First-principles data

- CrRu2MgZn (space group #59), (100) in-plane biaxial strain of +1.5%: HSE06 near-Fermi-level density of states (DOS, window half-width ≈ 0.4 eV) 0.301 states/eV per atom, elastic strain energy 3.388 meV/atom, ⟨σ∥⟩ (tension positive) 2.709 GPa
- Mo2CrRuN4 (space group P-3m1), P-3m1 order with 9% unlike pairs: r2SCAN+rVV10 near-Fermi-level density of states (DOS, window half-width ≈ 0.4 eV) 0.669 states/eV per atom, ΔE relative to the P-3m1 ordered structure (18% unlike pairs) 100.8 meV/atom
- C18H12AgS12 (space group #2): LDA near-Fermi-level density of states (DOS, window half-width ≈ 0.4 eV) 0.137 states/eV per atom
- Mn2FePtNi8 (space group Cm), -0.8% biaxial strain in the (100) plane: HSE06 near-Fermi-level density of states (DOS, window half-width ≈ 0.4 eV) 0.192 states/eV per atom, spin polarization near the Fermi level 11.60 %, largest on-site spin moment 3.897 μB
- CoPdAu2In (space group #156), uniaxial strain ∥ [0001]: +1%: HSE06 near-Fermi-level density of states (DOS, window half-width ≈ 0.4 eV) 0.367 states/eV per atom, largest on-site spin moment 2.144 μB, elastic strain energy 0.832 meV/atom, stress along the uniaxial loading direction (positive for tension) 1.182 GPa
- WSn3S5Se3 (space group #8): mBEEF near-Fermi-level density of states (DOS, window half-width ≈ 0.4 eV) 0.393 states/eV per atom
- Co5Cu4Ge2Sb (space group #156): OFR2 near-Fermi-level density of states (DOS, window half-width ≈ 0.4 eV) 0.769 states/eV per atom, spin polarization near the Fermi level -44.63 %, largest on-site spin moment 1.519 μB
- HfTi2PtSe8 (space group #10), [100], [010] shear strain component = +3.6%: LDA near-Fermi-level density of states (DOS, window half-width ≈ 0.4 eV) 0.364 states/eV per atom
- ScTiNi (space group Pnma): PBEsol near-Fermi-level density of states (DOS, window half-width ≈ 0.4 eV) 0.865 states/eV per atom, G_VRH 40.29 GPa, polycrystalline Young's modulus (Hill) 108.2 GPa, VRH Poisson's ratio 0.342, longitudinal sound speed in the polycrystalline material 5.716 km s⁻¹, polycrystalline transverse sound velocity 2.798 km s⁻¹
- Sn4S5Te3 (space group #156), uniaxial strain ∥ [1-100]: -1%: r2SCAN+D3(BJ) near-Fermi-level density of states (DOS, window half-width ≈ 0.4 eV) 0.247 states/eV per atom, elastic strain energy 0.484 meV/atom, stress along the uniaxial loading direction (positive for tension) -0.645 GPa
- Ag2ZnAsSeS3 (space group #8), ordered Cm structure with 67% unlike-atom pairs: MGGAC near-Fermi-level density of states (DOS, window half-width ≈ 0.4 eV) 0.268 states/eV per atom
- Os2BC3 (space group Fmm2): SCAN+rVV10 near-Fermi-level density of states (DOS, window half-width ≈ 0.4 eV) 0.350 states/eV per atom